{"formula": "Sr2ScMoO6", "sg": "P21/c", "xc": "r2SCAN+U and HSE06", "electronic contribution to the dielectric constant": 4.85, "ionic contribution to the dielectric constant": 27.7, "refractive index n": 2.20, "linear birefringence": 0.065, "reflectivity below the band gap": 0.141, "electronic polarizability αe [Å³ per formula unit]": 17.3}
{"formula": "ZnCr₂SnO₆", "sg": "R3", "xc": "r2SCAN+U and HSE06", "electronic contribution to the dielectric constant": 4.60, "ionic contribution to the dielectric constant": 7.34, "refractive index n": 2.14, "linear birefringence": 0.024, "reflectivity below the band gap": 0.133, "electronic polarizability αe [Å³ per formula unit]": 13.7}